Calculated properties

1. zinc-blende AlP, Ta interstitial (Ta_i): DD-RSH-CAM shortest Ta–P separation, defect charge +3 2.58 Å, shortest Ta–Al separation, defect charge +2 2.61 Å, shortest Ta–Al separation, defect charge +1 2.53 Å, shortest Ta–Al separation, defect charge 0 2.52 Å
2. zinc-blende InP, In-site Ta (Ta_In): DD-RSH-CAM shortest Ta–P separation, defect charge +2 2.39 Å, off-center distance of the Ta dopant, charge state +2 0.07 Å, shortest Ta–P separation, defect charge +1 2.43 Å, off-center distance of the Ta dopant, charge state +1 0.05 Å, shortest Ta–P separation, defect charge 0 2.45 Å, off-center distance of the Ta dopant, charge state 0 0.03 Å
3. In4AsP3 in P-43m, interstitial Ta, an ordered alloy: r²SCAN+rVV10 (remark: this charge state isn't settled) shortest Ta–P separation, defect charge +1 2.41 Å